DFT results

Calculations on ScCrO2(OH)2 (space group #43) with hybrid DFT (HSE06) yield a net magnetic moment μ of 0.0 μ_B/atom.
Calculations on zirconium copper germanide (Zr3Cu4Ge2) (space group #189) with DFT (PBE) yield a B_0 of 134 GPa.
With DFT (PBE), we obtain for tantalum iridium boride (Ta5Ir2B12) (space group #71) (spin-paired calculation) a crystallographic density D_x of 13.13 g/cm^3, an atomization energy per atom of 7.41 eV per atom and a D(E_F) of 0.26 per eV per atom.
Calculations on Ca2Co4GaP3 (space group P4mm) with DFT (r2SCAN) yield a theoretical band gap E_g of 0.0 eV.
With r²SCAN+D4, we obtain for AuAsF8 (space group #2) a volume per atom of 14 Å³/atom.
Calculations on ordered HgI0.5Br0.5 (space group #107) with r²SCAN+rVV10 yield a formation energy per atom of -0.4 eV per atom.
With hybrid DFT (HSE06), we obtain for YZnScO4 (space group R3m) a net magnetic moment μ of 0.0 μ_B/atom.
With DFT (r2SCAN), we obtain for Ag3AsS4 (space group Pmn21) a formation energy per atom of -0.2 eV per atom.